Simulation summary

Task: estimate the r2SCAN result for Ge impurity at the Σ9 (114)[1-10] symmetric tilt grain boundary in body-centered cubic Mo (one Mo atom replaced by solute per 0.84 nm² of GB, 1.5 Å from the boundary plane) (remark: this method missed its lab check).
Answer: segregation energy from a substitutional site in bulk Mo (negative if bound) -0.65 eV

Task: estimate the r2SCAN result for tantalum at the coincidence-lattice interface of molybdenum (110) with the nitrogen-terminated (111) face of TiN (solute at the most compressed of the Mo sites, 0.98 nm² of interface per solute, matching 14:13 surface unit cells, rotated 0.8°, TiN at 0.2% and -2.7% strain) (remark: not checked against measurements; an idealized interface, with no sites tried inside the TiN).
Answer: segregation energy from a substitutional site in bulk Mo (negative if bound) -0.54 eV